Simulation summary

β-Zn$_2$V$_2$O$_7$, biaxially strained by +1% in the (010) plane / SevenNet-l3i5 (machine-learned potential) / energy relative to the unstrained cell: 0.971 meV/atom / mean in-plane stress, positive in tension: 1.225 GPa
InAl$_5$N$_6$ in Cm, under uniaxial strain of -1.5% in the [100] direction / PBEsol / energy relative to the unstrained cell: 2.262 meV/atom / uniaxial stress, positive in tension: -4.194 GPa
RuWO$_5$ in Amm2, biaxially strained by +1.5% in the (010) plane / CHGNet 0.3.0 (machine-learned potential) / energy relative to the unstrained cell: 5.849 meV/atom / mean in-plane stress, positive in tension: 4.770 GPa
β-Si3N4 in P63/m, +1% uniaxial strain along [0001] / PBEsol / energy relative to the unstrained cell: 1.516 meV/atom / uniaxial stress, positive in tension: 4.785 GPa
BiSbTe$_3$ in R-3m, under uniaxial strain of +3% in the [1-100] direction / PBE+D3(BJ) / energy relative to the unstrained cell: 4.397 meV/atom / uniaxial stress, positive in tension: 1.442 GPa
SrAu$_5$ in P6/mmm, under uniaxial strain of -0.75% in the [0001] direction / PET-OMat-S (machine-learned potential) / energy relative to the unstrained cell: 0.228 meV/atom / uniaxial stress, positive in tension: -0.422 GPa
TaMoC$_2$ in P4/mmm, under uniaxial strain of +1% in the [110] direction / PET-MAD-S 1.6 (machine-learned potential) / energy relative to the unstrained cell: 1.740 meV/atom / uniaxial stress, positive in tension: 5.294 GPa
CuAu-I ordered InGaAs2 in P-4m2, +2% uniaxial strain along [110] / HSE03 (remark: doubtful: it includes the strain energy of another functional's geometry) / energy relative to the unstrained cell: 0.230 meV/atom
WMoS$_4$, 2D sheet, uniaxial Δa/a$_0$ = +3.2% at fixed transverse dimensions, with a the shortest lattice vector / Stillinger-Weber (force field) / energy relative to the unstrained cell: 9.950 meV/atom / uniaxial stress, positive in tension: 3.426 N/m
AlB$_3$P$_4$ in P-43m, +4.5% axial strain along [111] at fixed cross-section / LDA (remark: doubtful) / energy relative to the unstrained cell: 23.25 meV/atom
PtNiGeSi in Pm, biaxially strained by +1% in the (010) plane / PET-OMat-S (machine-learned potential) / energy relative to the unstrained cell: 1.322 meV/atom / mean in-plane stress, positive in tension: 1.451 GPa
SrLaCuO$_4$ in Cmmm, biaxially strained by -2.4% in the (001) plane / PET-OMAD-S (machine-learned potential) / energy relative to the unstrained cell: 9.951 meV/atom / mean in-plane stress, positive in tension: -5.140 GPa
In2GaAl3N6 in Cm, +4.5% shear strain between [100] and [010] / PBEsol / energy relative to the unstrained cell: 6.182 meV/atom / shear stress: 3.624 GPa
Fe2Ni5 in C2/m, +4.5% biaxial strain in the (001) plane / SevenNet-l3i5 (machine-learned potential) / energy relative to the unstrained cell: 19.64 meV/atom / mean in-plane stress, positive in tension: 5.590 GPa
In$_4$Sb$_3$P in P-43m, +1.5% axial strain along [110] at fixed cross-section / LDA / energy relative to the unstrained cell: 1.817 meV/atom / uniaxial stress, positive in tension: 1.255 GPa
greenockite (CdS), biaxially strained by -0.75% in the (0001) plane / Stillinger-Weber (force field) / energy relative to the unstrained cell: 1.220 meV/atom / mean in-plane stress, positive in tension: -1.059 GPa
Ti4InAlC2 in P-6m2, +3% biaxial strain in the (0001) plane, other dimensions held / PET-OMAD-S (machine-learned potential) / energy relative to the unstrained cell: 25.39 meV/atom / mean in-plane stress, positive in tension: 9.106 GPa
BaSrTi$_2$O$_6$ in Amm2, under uniaxial strain of -1.5% in the [010] direction / PBE / energy relative to the unstrained cell: 1.397 meV/atom / uniaxial stress, positive in tension: -2.273 GPa
hedenbergite (CaFeSi$_2$O$_6$), biaxially strained by +1% in the (100) plane / PET-OMat-S (machine-learned potential) / energy relative to the unstrained cell: 0.948 meV/atom / mean in-plane stress, positive in tension: 1.238 GPa
MgZnO$_2$ in P-6m2, +1.6% axial strain along [0001] at fixed cross-section / PET-OMAD-S (machine-learned potential) / energy relative to the unstrained cell: 1.878 meV/atom / uniaxial stress, positive in tension: 3.241 GPa
ZrGeO4 in I-4m2, +1.5% biaxial strain in the (110) plane / rigid-ion Morse (force field) (remark: doubtful: it relaxed to a cell whose proportions differ from the given one's by over 8%) / energy relative to the unstrained cell: 4.835 meV/atom / mean in-plane stress, positive in tension: 4.154 GPa
HfZrTi$_2$O$_8$ in C222, +1.5% biaxial strain parallel to (001), zero out-of-plane strain / PBEsol+U / energy relative to the unstrained cell: 6.803 meV/atom / mean in-plane stress, positive in tension: 5.536 GPa
CdCrMnO$_4$ in C2/c, shear strain of +1.8% between the [100] and [010] directions / PET-OMat-S (machine-learned potential) / energy relative to the unstrained cell: 0.960 meV/atom / shear stress: 1.378 GPa
Zn$_2$SeTe in R3m, biaxially strained by -3% in the (0001) plane / PBE / energy relative to the unstrained cell: 16.61 meV/atom / mean in-plane stress, positive in tension: -3.376 GPa
Zn4S3Se in P3m1, -2% biaxial strain in the (0001) plane / Stillinger-Weber (force field) / energy relative to the unstrained cell: 6.867 meV/atom / mean in-plane stress, positive in tension: -2.855 GPa
WZ InP, under uniaxial strain of +1% in the [0001] direction / Vashishta (force field) / energy relative to the unstrained cell: 0.859 meV/atom / uniaxial stress, positive in tension: 1.083 GPa
WMoO6 in P4cc, +1% biaxial strain in the (001) plane / PBEsol / energy relative to the unstrained cell: 0.561 meV/atom / mean in-plane stress, positive in tension: 1.323 GPa
Sc$_2$Ta$_2$GaAs in F222, +1.6% biaxial strain parallel to (010), zero out-of-plane strain / PET-MAD-S 1.6 (machine-learned potential) / energy relative to the unstrained cell: 8.010 meV/atom / mean in-plane stress, positive in tension: 4.338 GPa
CaMgFeH$_6$ in F-43m, biaxially strained by +0.75% in the (110) plane / PBEsol / energy relative to the unstrained cell: 0.223 meV/atom / mean in-plane stress, positive in tension: 1.118 GPa
GaS, 2D sheet, +4.8% in-plane biaxial strain / PET-OMat-S (machine-learned potential) / energy relative to the unstrained cell: 35.93 meV/atom / mean in-plane stress, positive in tension: 3.720 N/m
Re2MoO9 in P4/mmm, +2.4% biaxial strain in the (001) plane, other dimensions held / PET-MAD-S 1.6 (machine-learned potential) / energy relative to the unstrained cell: 28.95 meV/atom / mean in-plane stress, positive in tension: 13.68 GPa
L12 Pd$_3$Au, +2% biaxial strain parallel to (110), zero out-of-plane strain / EAM (force field) / energy relative to the unstrained cell: 14.08 meV/atom / mean in-plane stress, positive in tension: 6.967 GPa